{"compound": "Au2BaSr", "space_group": "Amm2, no. 38", "method": "r2SCAN meta-GGA", "5p-projected electron count per Ba site in the occupied bands": 6.0, "DOS-weighted average of E − EF over occupied Ba 5p states [eV]": -14.18, "5d-projected electron count per Au site in the occupied bands": 9.8, "DOS-weighted average of E − EF over occupied Au 5d states [eV]": -4.66}
{"compound": "SiAs", "space_group": "R-3m", "method": "r2SCAN+rVV10", "energy above the ground-state hull [meV atom⁻¹]": 15, "cohesive energy [eV/atom]": 4.04, "mass per unit volume [g/cm³]": 3.76, "experiment": "SiAs (C2/m): density 3.76 g/cm³"}
{"compound": "Ag2Ca2Cu15", "space_group": "R-3m, no. 166", "method": "r2SCAN meta-GGA", "⟨q_Bader⟩(Ca) [e]": 1.41, "⟨q_Bader⟩(Cu) [e]": -0.17, "⟨q_Bader⟩(Ag) [e]": -0.16}
{"compound": "C7H6N2O3", "space_group": "P2_1/c, no. 14", "method": "r2SCAN+rVV10 shifted to the HSE06 gap", "refractive index at 589 nm nearly normal to the bc plane": 1.60, "refractive index along the b axis at 589 nm": 2.05, "refractive index (589 nm, 8° from c)": 2.21}
{"compound": "CuF6RbRu", "space_group": "C2/c, no. 15", "method": "HSE06 hybrid DFT", "largest absolute integrated magnetization in any Cu atomic sphere [Bohr magnetons]": 0.82, "largest absolute integrated magnetization in any Ru atomic sphere [Bohr magnetons]": 0.65}
{"compound": "F8K2PaRb", "space_group": "I-4m2, no. 119", "method": "r2SCAN meta-GGA", "V/N [A^3/atom]": 18.0}
{"compound": "Ga2Mg3PtY3", "space_group": "P-62m, no. 189", "method": "r2SCAN meta-GGA", "Ga-site Vzz [×10²¹ V/m²]": -3.77, "ηQ(Ga)": 0.00, "size of the Ga NMR quadrupolar coupling CQ [MHz]": 15.6, "highest zero-field quadrupole resonance frequency of the Ga nuclei [MHz]": 7.80}
{"compound": "CNbS2Ta", "space_group": "P3m1, no. 156", "method": "r2SCAN+rVV10", "reflectivity for light of wavelength 450 nm [%]": 37, "reflectivity for light of wavelength 550 nm [%]": 31, "reflectivity for light of wavelength 633 nm [%]": 25, "reflectivity for light of wavelength 650 nm [%]": 26}